Task: estimate the PBEsol+DMFT result for orthorhombic BaCuSO (No. 47).
Answer: maximum PM-phase persistent d-shell moment 0.006 Bohr magnetons, maximum short-time (τ = 0) d-shell moment 0.365 Bohr magnetons and effective mass enhancement 1.001

Q: What does HSE06 hybrid DFT give for Fe7Co (Fm-3m)?
A: The net magnetization is 2.92 Bohr magnetons per atom.

Task: estimate the r²SCAN-L result for orthorhombic SiH<sub>3</sub>Br (silyl bromide) (No. 36) (remark: doubtful: it includes the strain energy of another functional's geometry).
Answer: ΔE<sub>f</sub> -0.29 eV/atom

Q: What does r2SCAN meta-GGA give for orthorhombic Ga<sub>5</sub>Al<sub>3</sub>N<sub>8</sub> (No. 38)?
A: The mass density is 5.091 g cm⁻³, the mean NN distance is 1.914 Å, the cell length a is 3.151 Å, the b-axis lattice constant is 12.60 Å, the unit cell dimension c is 8.898 Å and the ⟨d⟩ from the N site to its 4 NNs is 1.929 Å.